m-HfO2, oxygen vacancy, charge -1, spin 1/2, on the O site with 4 Hf at a mean 2.20 Å, about C1 symmetry, nucleus: Hf with 6 O at 2.02 to 2.29 Å, 3.27 Å from the atom with the most spin by hybrid DFT (HSE06) (remark: hardly checked against measurements for such a metal; the orbital term is left out, and may be large; the isotropic part lacks core polarization) -> principal component of A(¹⁷⁷Hf) with the smallest absolute value 2.64 MHz, intermediate-magnitude principal value of the ¹⁷⁷Hf hyperfine tensor -5.17 MHz, principal component of A(¹⁷⁷Hf) with the largest absolute value -10.4 MHz